DFT results

polar o-phase (Pca21) HfO2 (111) film with 6 layers of metal ions and vacuum on both sides, polar axis c, with 1 × (OH⁻ added on the positive face and H⁺ added on the negative face), doped with 2 La for Hf and 1 O vacancy per 45 Å² cell, dopants in the outermost cation layer at the polarization's positive face | r²SCAN+rVV10 (remark: not checked against measurements) | mean effective coordination number (ECoN) of La: 6.0 | mean lanthanum bond length ⟨d⟩: 2.402 angstrom | average q_Bader(La): 2.14 e | smallest lanthanum–lanthanum spacing: 3.59 angstrom | distance from the O vacancy to the nearest La atom: 1.56 angstrom | average bond vector change in regions remote from the dopants: 0.00 angstrom